- amorphous In-Ga oxide (In:Ga = 3:1), O atom (neighbours Ga at 1.86 Å (which has 4 O), In at 2.16 Å (5 O), In at 2.26 Å (6 O); 2.71 Å from the defect) at an O vacancy holding one H (charge -1; as H on metal; the missing O was bonded to 2 In and 2 Ga; nearest metals Ga at 2.0 Å, In at 2.2 Å, In at 2.4 Å, Ga at 2.5 Å and Ga at 3.3 Å): LAK on r2SCAN geometries (remark: such values missed their lab check; a learned potential made the glass; it may ionize in a larger cell; metals trap two of the electrons, and in HSE06 such forms are almost never as stable as charge +1; includes a lasting rearrangement of the glass) quadrupole coupling C_Q of ¹⁷O 3.67 MHz, field-gradient asymmetry η 0.16
- amorphous oxide of In and Ga in the atomic ratio 1:1, O atom (bonded to 1 In and 2 Ga; 3.25 Å from the defect) at interstitial H (charge +1; as a hydroxyl; nearest metals In at 2.6 Å, In at 2.7 Å, Ga at 2.8 Å, In at 2.8 Å and Ga at 2.9 Å): LAK on r2SCAN geometries (remark: such values missed their lab check; a learned potential made the glass) quadrupole coupling C_Q of ¹⁷O 4.69 MHz
- amorphous oxide of In and Zn in the atomic ratio 1:2, O atom (bonded to 3 In and 1 Zn; 2.43 Å from the defect) at an O vacancy holding two H (charge +2; as one H on metal and a hydroxyl; the missing O was bonded to 2 In and 2 Zn; nearest metals Zn at 2.0 Å, In at 2.1 Å, In at 2.6 Å, Zn at 3.0 Å and Zn at 3.0 Å): DFT-r2SCAN (remark: such values missed their lab check; a learned potential made the glass) quadrupole coupling C_Q of ¹⁷O 2.85 MHz, field-gradient asymmetry η 0.62
- amorphous InGaZnO_x (In/Ga/Zn molar ratio 1/1/2), O atom (neighbours Ga at 1.91 Å (which has 5 O), Zn at 2.08 Å (4 O), Zn at 2.09 Å (4 O), In at 2.21 Å (6 O); 2.25 Å from the defect) at an O vacancy (charge +2; the missing O was bonded to 1 In, 1 Ga and 2 Zn; nearest metals Zn at 1.7 Å, In at 2.3 Å, Ga at 2.5 Å, Zn at 3.1 Å and Zn at 3.3 Å): HSE06 on r2SCAN geometries (remark: such values missed their lab check; a learned potential made the glass; includes a lasting rearrangement of the glass) quadrupole coupling C_Q of ¹⁷O -1.83 MHz, field-gradient asymmetry η 0.42
- amorphous InGaZnO4 (cooled at 270 K/ps), O atom (bonded to 1 In and 2 Ga; 3.21 Å from the defect) at an O vacancy holding two H (charge 0; as two H on metals; the missing O was bonded to 2 In, 1 Ga and 1 Zn; nearest metals Ga at 1.8 Å, In at 2.2 Å, In at 2.3 Å, Zn at 2.3 Å and In at 3.6 Å): DFT-r2SCAN (remark: such values missed their lab check; a learned potential made the glass) quadrupole coupling C_Q of ¹⁷O 4.51 MHz, field-gradient asymmetry η 0.66
- amorphous In-Ga-Zn oxide (In:Ga:Zn = 1:1:4), O atom (bonded to 2 In and 2 Zn; 2.95 Å from the defect) at an O vacancy (charge +2; the missing O was bonded to 1 In and 3 Zn; nearest metals Zn at 2.0 Å, Zn at 2.3 Å, In at 2.4 Å, Zn at 2.6 Å and Zn at 3.3 Å): HSE06 on r2SCAN geometries (remark: such values missed their lab check; a learned potential made the glass; the sign means little, as η is near 1) quadrupole coupling C_Q of ¹⁷O 3.83 MHz
- amorphous-phase Ga₂O₃, O atom (bonded to 3 Ga; 2.70 Å from the defect) at an O vacancy holding two H (charge 0; as two H on metals; the missing O was bonded to 4 Ga; nearest metals Ga at 1.8 Å, Ga at 2.1 Å, Ga at 2.2 Å, Ga at 2.3 Å and Ga at 3.2 Å): HSE06 on r2SCAN geometries (remark: such values missed their lab check; a learned potential made the glass) quadrupole coupling C_Q of ¹⁷O 6.22 MHz
- amorphous In-Ga-Zn oxide (In:Ga:Zn = 3:1:2), O atom (bonded to 2 In, 1 Ga and 1 Zn at 1.90 to 2.41 Å), defect-free, quenched sample 1: LAK on r2SCAN geometries (remark: such values missed their lab check; a learned potential made the glass) quadrupole coupling C_Q of ¹⁷O 3.34 MHz